Formula & Space group & Method & Result \\
\hline
antiperovskite CdNi$_3$N & - & r2SCAN meta-GGA & Ni-site V$_{zz}$ 4.47 ×10²¹ V/m²; (V$_{xx}$ − V$_{yy}$)/V$_{zz}$ at the Ni site 0.00; magnitude of C$_Q$(Ni) 17.5 MHz; max. NQR freq. (Ni) 8.76 MHz; Cd-site V$_{zz}$ 0.00 ×10²¹ V/m²; N-site V$_{zz}$ 0.00 ×10²¹ V/m² \\
C$_{12}$H$_{10}$CoN$_2$O$_6$ & C2/c & r2SCAN+rVV10 & N-site V$_{zz}$ -7.14 ×10²¹ V/m²; (V$_{xx}$ − V$_{yy}$)/V$_{zz}$ at the N site 0.08; magnitude of C$_Q$(N) 3.53 MHz; max. NQR freq. (N) 2.72 MHz; Co-site V$_{zz}$ 11.0 ×10²¹ V/m²; (V$_{xx}$ − V$_{yy}$)/V$_{zz}$ at the Co site 0.64 \\
Nb$_8$Fe$_3$MnO$_{24}$ & P1 & r2SCAN+U & m$_e$* 6.50 m_e \\
In$_2$Pd$_8$S & Immm & r2SCAN meta-GGA & In-site V$_{zz}$ -5.13 ×10²¹ V/m²; (V$_{xx}$ − V$_{yy}$)/V$_{zz}$ at the In site 0.01; magnitude of C$_Q$(In) 95.8 MHz; max. NQR freq. (In) 16.0 MHz; S-site V$_{zz}$ -1.92 ×10²¹ V/m²; (V$_{xx}$ − V$_{yy}$)/V$_{zz}$ at the S site 0.71 \\
AlTi$_3$Zr$_2$ & P-62c & r2SCAN meta-GGA & optical reflectivity R at 450 nm 56 %; optical reflectivity R at 550 nm 57 %; optical reflectivity R at 633 nm 57 %; optical reflectivity R at 650 nm 57 % \\
lithium hexafluorostannate (Li$_2$SnF$_6$) & P-31m & r2SCAN meta-GGA & average Bader volume per Li atom 2.9 Å³; average Bader volume per Sn atom 9.2 Å³; average Bader volume per F atom 13.5 Å³ \\
SnCr$_4$Te$_8$ & R-3m & r2SCAN+rVV10 & calculated fundamental gap including spin–orbit effects 0.00 eV \\
FH$_6$N$_2$Tl & C2/c & r2SCAN+rVV10 & ΔE$_f$ -0.64 eV atom⁻¹ \\